Computed values

Calculations on the orthorhombic Co2 Cu5(100) surface (#71) (t_film = 3.7 Å) with DFT-LDA (remark: doubtful: it includes the strain energy of another functional's geometry) yield a specific surface energy of 2.75 J/m2.

Calculations on the tetragonal Ba1 In2 Ir1 Pd1(100) surface (#129) (t_film = 7.0 Å) with HSE06 hybrid DFT (remark: doubtful: it includes the strain energy of another functional's geometry) yield a specific surface energy of 0.82 J/m2.

With MACE-MPA-0 (machine-learned potential), we obtain for the (110) surface of ZrTi4Co (P4/mmm) (8.4 Å film) a specific surface energy of 1.63 J/m2.

With HSE12, we obtain for the tetragonal Br1 Sb1 Sr2(101) surface (#141) (t_film = 17.5 Å) (remark: doubtful: it includes the strain energy of another functional's geometry) a specific surface energy of 0.37 J/m2.

Calculations on the hexagonal Ge1 Mn1 Sc1(10-10) surface (#189) (t_film = 11.3 Å) with HSE06 hybrid DFT (remark: doubtful: it includes the strain energy of another functional's geometry) yield a specific surface energy of 1.63 J/m2.

With DFT (PBEsol), we obtain for a (001)-oriented surface of orthorhombic KAgF3 (potassium trifluoroargentate(II)) (#62) (t_film = 12.0 Å) (remark: doubtful: the cells may differ in a second way, such as a distortion that only some of them made, so their differences needn't come from the stated change) a specific surface energy of 0.24 J/m2.

With DFT (PBEsol), we obtain for the (001) surface of Ba2AuSe (Pmmn) (9.4 Å film) a specific surface energy of 0.58 J/m2.

Calculations on the hexagonal As1 Hf6 Sb2(10-10) surface (#189) (t_film = 19.4 Å) with PET-OMat-S (machine-learned potential) yield a specific surface energy of 1.32 J/m2.